Compound	Symmetry	Functional	Calculated minimum direct band gap [eV]
Cd2Si3Se7S	P1	hybrid DFT (HSE06)	2.91